r²SCAN+rVV10 gives ZrH2I6 (C2/c) a 4d-projected electron count per Zr site in the occupied bands of 2.7, a 1s-projected electron count per H site in the occupied bands of 0.6, a DOS-weighted average of E − E_VBM over occupied H 1s states of -4.56 eV, a 5p-projected electron count per I site in the occupied bands of 5.2 and a DOS-weighted average of E − E_VBM over occupied I 5p states of -1.68 eV.
DFT (r2SCAN) predicts that Al1 As2 Ni7 Sb2 (I4/mmm) has a ratio of absorption cross-section to particle volume for a small sphere suspended in water at wavelengths of 400 to 700 nm of 17 μm²/μm³ and a ratio of absorption cross-section to particle volume for a small sphere suspended in water at wavelengths of 700 to 1350 nm of 3.2 μm²/μm³.